DFT results

low-density amorphous InGaZnO₄ (5.53 g/cm³), Ga atom (neighbours O at 1.84, 1.88 and 1.88 Å; H at 1.58 Å; nearest metal Zn at 2.91 Å; 1.58 Å from the defect) at an O vacancy holding two H (charge 0; as two H on metals; the missing O was bonded to 1 In and 2 Ga; nearest metals Ga at 1.6 Å, In at 2.2 Å, Ga at 2.5 Å, Zn at 2.9 Å and Ga at 3.6 Å) by r2SCAN (remark: such values missed their lab check; a learned potential made the glass) → quadrupole coupling C_Q of ⁷¹Ga -18.6 MHz, field-gradient asymmetry η 0.84